When rhombohedral AlGa3BP5 (R3m) is calculated with BEEF-vdW, the reciprocal of the direction-averaged inverse hole effective mass is 0.260 m0.

We ran revPBE0 on monoclinic TeAsI (Cm) (Pm order with 50% unlike pairs) (remark: doubtful: it includes the strain energy of another functional's geometry) and found that its energy relative to the P21/m ordering is 19.75 meV per atom.

When Ta6FeP2 (P-62m) (+3.38% shear strain between [1-100] and [11-20]) is calculated with HSE12s+SOC, the calculated bandgap is 0.00 eV.

We ran PBEsol on FeCu2Al4 (I4/mmm) and found that its mean atomic volume is 13.7 Å3/atom.